Simulation summary

Calculations on the reaction Co(tmeda)Cl2* → Co(CH3N(CH3)CH2CHN(CH3)CH3)Cl2* + H* on Si-terminated CoSi2(111) precovered with 8.1 H per nm² (1.49 nm² cell, tmeda: tetramethylethylenediamine) with RPBE//rev-vdW-DF2 (remark: the layer has a lower arrangement that the search missed; the barrier may be too low, as DFT didn't follow the whole path) yield an energy of the transition state relative to the gas-phase reactant of 1.30 eV. With TASK, we obtain for interstitial oxygen near the interface between amorphous Hf0.5Zr0.5O2 and the underlying amorphous SiO2 (1.2 Å into the amorphous Hf0.5Zr0.5O2 from interface 1, bonded to 3 Zr at charge +1, bonded to 3 Zr at charge -2) (remark: one site in one model; shallow levels aren't counted; includes a wider rearrangement of the stack; the defect moves or rebonds away from this site) a stable charge with the Fermi level at the VBM of amorphous Hf0.5Zr0.5O2 of 0.00 e and a stable charge with the Fermi level at the CBM of amorphous Hf0.5Zr0.5O2 of -2 e. Calculations on heavily Si-doped diamond (Fd-3m, doping concentration 1.4 × 10²¹ cm⁻³, 0.781% of C lattice sites) (periodic array of neutral dopants, at the undoped r2SCAN lattice, site symmetry -43m) with r2SCAN (remark: not checked against measurements) yield a mean nearest-neighbor distance of Si of 1.717 Å, a displacement of Si from the lattice site of 0.00 Å and a mean nearest-neighbor distance of the replaced atom in the undoped host of 1.541 Å. Calculations on Hf(NMe2)4 adsorbed on fluorinated MgO(111), with 13.1 bridging F per nm² (coverage 1.09 per nm², intact) with RPBE-D3//r2SCAN+rVV10 (remark: not checked against measurements; a dense layer's value rather than a lone molecule's) yield an adsorption energy (negative if bound) of -0.82 eV. Calculations on a substitutional Y impurity at the Al site next to a substitutional C impurity at the N site in wurtzite AlN (space group P63mc, hexagonal) (in its lowest form at each charge) with HSE06 (remark: its two charges lie on unlike sites or axes; not checked against measurements) yield a transition level above valence band (+3/0) of 0.66 eV, a pressure coefficient of the transition level's height above the valence band (+3/0) of -7 meV/GPa and a pressure coefficient of the transition level's depth below the conduction band (+3/0) of 51 meV/GPa. Calculations on the recoil ejection of InCl from the surface of a-InGaZnO4 with OH (reconstructed), OH → Cl at 3.4 nm⁻² (kick along the outward normal to the group InCl as a whole, which has 4 In-O bonds to the surface and whose In lies 1.89 Å below the highest atom, 1.16 nm² cell at 0 K) with r2SCAN molecular dynamics (remark: not checked against measurements; may be off, as the trajectory didn't conserve energy well; it passes close to another atom; a learned potential made the glass; the threshold for a recoil of one of its atoms alone could be quite different) yield a threshold recoil energy (at which the In leaves as InCl(OH)) of 13.7 eV. With HSE06-D3(BJ) on r2SCAN+rVV10 geometries, we obtain for the AbBcA BaCcB configuration of double-layer In2S3 (α-In2Se3 structure type, outer cations tetrahedral, inner cations octahedral) (under a vertical pressure of 1 GPa, sites lettered from the bottom, anions in capitals) (remark: not checked against measurements; a layer's own planes slip at some shifts, so it may keep its form only by symmetry) an electrostatic potential step (vacuum above minus below) of -8.9 mV. With r2SCAN on HSE06 geometries, we obtain for a substitutional S impurity at the N site next to a substitutional Mn impurity at the Ga site in hexagonal GaN (charge +1, spin 2, about Cs symmetry, nucleus: N with 4 Ga at 1.96 to 1.98 Å, 2.75 Å from the atom with the most spin) a quadrupole coupling eQVzz/h of ¹⁴N of 0.22 MHz and a net spin on the atom (in its Voronoi cell) of 0.026 electrons. With HISS, we obtain for a near-interface V_O–N defect in the o-HfO2(100)/a-SiO2 stack (0.3 Å into the orthorhombic HfO2 from interface 1) (remark: one site in one model; the defect moves or rebonds away from this site; includes a wider rearrangement of the stack; not checked against measurements) a binding energy (positive if bound) relative to a free N atom (Fermi level at the VBM of orthorhombic HfO2) of 9.88 eV and a binding energy (positive if bound) relative to a free N atom (Fermi level at mid-gap of orthorhombic HfO2) of 3.80 eV. Calculations on the reaction Al(CH3CH(CH2)CH3)(acac)* → Al(CH3CH(CH2)CH3)* + acac* on Al-terminated NiAl(100) (acac: acetylacetonate) with rev-vdW-DF2 (remark: this method puts whole depositions too far uphill) yield a reaction energy (each species adsorbed separately) of 0.02 eV. With LAK on r2SCAN geometries, we obtain for GaP (F-43m) with Se on 1.56% of the P sites (3.9×10²⁰ cm⁻³) (periodic array of neutral dopants, at the undoped r2SCAN lattice, no spin-orbit coupling) (remark: not checked against measurements) a Fermi level above the conduction band edge (undoped host with as many electrons in rigid bands) of 0.138 eV and a density of states at the Fermi level (undoped host with as many electrons in rigid bands) of 4.5e+21 per eV per cm³. Calculations on the H interstitial at SiO2/polar Al0.25Ga0.75N interfaces (3.4 Å into the Al0.25Ga0.75N from interface 1, the metal face, (0001), of Al0.25Ga0.75N against SiO2, bonded to 1 N at charge +1, bonded to 2 Al + 1 Ga at charge -1, Fermi level at the VBM of Al0.25Ga0.75N, against H2 molecules) with HSE06 (remark: one site in one model; its depth differs with its charge; not checked against measurements) yield a formation energy (charge +1) of -0.86 eV and a formation energy (charge -1) of 4.73 eV. Calculations on H at the Σ3 (112)[1-10] symmetric tilt grain boundary (coherent twin) in bcc W (interstitial, 1.36 solute atoms per nm²) with LAK + Landauer transport (remark: the same calculation in r2SCAN missed its lab check on pure metals' clean boundaries; may not be converged) yield a specific resistance added to the clean boundary's of -0.020 fΩ m², a specific resistance of 1.09 fΩ m², a mean electron reflection probability of 44.3 % and a Landauer conductance per area of 0.4075 ×10¹⁵ S/m². With RPBE on rescaled r2SCAN geometries, we obtain for the Br interstitial in AlRh (space group Pm-3m, cubic) (under 1 bar each of HBr and H2, if no compound forms) (remark: not checked against measurements; the small cell strains the interstitial, raising its energy) a log10 of the solubility in Br atoms per host atom (100 °C) of -130.7, a log10 of the solubility in Br atoms per host atom (400 °C) of -74.6 and a log10 of the solubility in Br atoms per host atom (800 °C) of -48.5. Calculations on an ordered monolayer of the aminosilane C10H16F9NSi (O-H* + R-SiMe2(NMe2) → O-SiMe2R* + HNMe2, R = 1H,1H,2H,2H-perfluorohexyl) on hydroxylated α-Al2O3(0001) (15.3 bridging OH/nm²) (2.04 molecules per nm², 2 per cell) with rev-vdW-DF2 yield a number of gauche bonds in the tails of 1 per cell, a mean number of bonds to the surface of 1 per molecule and a mean bond length from the molecule's Si to the surface's O of 1.67 Å. Calculations on a substitutional Au impurity at the Si site in 4H-SiC (4H polytype, charge -1, spin 1, on the hexagonal site of Si, about Cs symmetry, nucleus: Au with 4 C at 2.13 to 2.14 Å, part of the defect and with the most spin) with HSE06 (remark: transition-metal guests' couplings missed their lab check; the ground state is unsure; the orbital term is left out, and may be large) yield an isotropic ¹⁹⁷Au hyperfine coupling a of -68.2 MHz and an axial ¹⁹⁷Au hyperfine coupling b (A∥ = a + 2b) of -11.3 MHz. With r2SCAN+rVV10, we obtain for the band of the symmetric Ru-C stretch of CH bonded to two C and Ru (2 modes per cell) at the reacting site after the step RuCp2 → Ru(C5H5)* + C5H5* on bare Ru(0001) (1.0 nm² cell) (remark: such values missed their lab check in r2SCAN+rVV10; the product may have lower forms) a harmonic wavenumber of the band's lowest mode of 301 cm-1 and a harmonic wavenumber of the band's highest mode of 309 cm-1. Calculations on an O atom (neighbours Ga at 1.89 Å (which has 4 O), Ga at 1.90 Å (4 O), Zn at 2.14 Å (4 O), Zn at 2.28 Å (5 O)) in a-Ga-Zn-O (cation ratio Ga:Zn = 1:1) (defect-free, quenched sample 4, 1 eV broadening, energy scale calibrated to ZnO's measured peak) with LAK with a full core hole on r2SCAN geometries (remark: not checked against measurements; a learned potential made the glass) yield a peak cross-section of the O K-edge absorption (1st of 2 peaks) of 1.53 Mb and a peak cross-section of the O K-edge absorption (2nd of 2 peaks) of 0.93 Mb. Calculations on acetylacetone (enol) adsorbed on fluorinated monoclinic ZrO2(001), with 7.5 bridging F per nm² (coverage 0.93 per nm², intact) with RPBE-D3//r2SCAN+rVV10 (remark: not checked against measurements) yield an adsorption energy (negative if bound) of -1.07 eV. With r2SCAN+rVV10, we obtain for one NO molecule in non-crystalline SiBCN with 8 atom % H (represented by Si28B24N54C8H10) (at one cell's lowest site, centred 2.62 Å from the nearest atom of the undisturbed glass, closest contact O to H 2.24 Å, at rest) (remark: the glass is a bond-switching model; the search can miss sites where the gas takes an electron or reacts; for the intact gas, which may also react with the glass; a structure isn't fully relaxed; another electronic state may be lower) a harmonic wavenumber of the guest with the glass held still (highest mode) of 1620 cm-1, a harmonic wavenumber of the guest with the glass held still (2nd highest mode) of 140 cm-1, a harmonic wavenumber of the guest with the glass held still (3rd highest mode) of 120 cm-1, a harmonic wavenumber of the guest with the glass held still (4th highest mode) of 90 cm-1 and a harmonic wavenumber of the guest with the glass held still (5th highest mode) of 80 cm-1. With rev-vdW-DF2, we obtain for Ir(C2H4)Cp adsorbed on Ir(211) precovered with 4.4 CO per nm² (1.82 nm² cell) (remark: this method missed its lab check on clean surfaces) a formation energy (against Ir(s), CH4(g) and H2(g)) of 5.40 eV. Calculations on an O atom (bonded to 2 In and 1 Ga; 2.97 Å from the defect) at an O vacancy with one H 2.7 Å away (charge -1; as H on metal; the missing O was bonded to 1 In and 2 Ga; the metals nearest to the vacant site are Ga at 0.8 Å, In at 2.3 Å, Ga at 2.8 Å, Ga at 3.2 Å and Ga at 3.5 Å) in a-In-Ga-O (cation ratio In:Ga = 1:2) with LAK on r2SCAN geometries (remark: such values missed their lab check; a learned potential made the glass; metals trap two of the electrons, and in HSE06 such forms are almost never as stable as charge +1; the sign means little, as η is near 1) yield a quadrupole coupling C_Q of ¹⁷O of -4.42 MHz. Calculations on reacted CH2 (inserted into a surface Si-Si bond) on OH- and H-passivated Si(100)-2×1 (one of each per dimer, OH lining one side of the row and H the other) (coverage 0.85 per nm²) with r2SCAN on r2SCAN+rVV10 geometries (remark: the surface is metastable, as it has a lower form; other products may be lower) yield a shift of the vacuum level by the adsorbate (relative to the adsorbate-free surface) of -0.07 eV. Calculations on the oxidation of the Si–Ge bond in SiH3-GeH3 (a cluster model of SiGe) by aqueous H2O2 in the presence of F⁻ (3 further explicit waters, etchant at 1 mol/L, its parts already together, multistep oxidation) with r2SCAN-D4/SMD//B3LYP-D4 (remark: this method missed its lab check) yield a Gibbs energy of the reactant complex relative to the separated reactants (25 °C) of 25.0 kJ/mol, a Gibbs energy of the first transition state relative to the separated reactants (Si-O forms and 2 H transfers, 25 °C) of 64.9 kJ/mol, a Gibbs energy of the intermediate relative to the separated reactants (adduct, 25 °C) of 61.1 kJ/mol, a Gibbs energy of the second transition state relative to the separated reactants (Ge-O forms, Si-Ge breaks, O-O breaks and H transfer, 25 °C) of 62.1 kJ/mol and a Gibbs energy of the product complex relative to the separated reactants (25 °C) of -389.6 kJ/mol.